DFT results

ωB97M-V/SMD//B3LYP-D4 predicts that the fourth intermediate in the aqueous cleavage of the Si-N bond of SiF3-NHSiH3 (a cluster model of silicon nitride) by acetic acid (3 further explicit waters, etchant at 1 mol/L, associative path; at this point: adduct) has a Wiberg bond index of the Si–N bond to the leaving group of 0.44, a q_IAO(central Si) of 1.93 e and a partial charge on the leaving nitrogen from intrinsic atomic orbital analysis of -0.93 e.
ωB97M-V/SMD//B3LYP-D4 predicts that the first intermediate in the aqueous cleavage of the Si-N bond of Si(NH2)F2-N(SiH3)2 (a cluster model of silicon nitride) by water (helped by H3PO4) (3 further explicit waters, etchant at 1 mol/L, associative path; at this point: adduct) has a Wiberg bond index of the Si–N bond to the leaving group of 0.75, a q_IAO(central Si) of 1.87 e, a partial charge on the leaving nitrogen from intrinsic atomic orbital analysis of -1.31 e and a Wiberg index of the Si–O bond just formed of 0.60.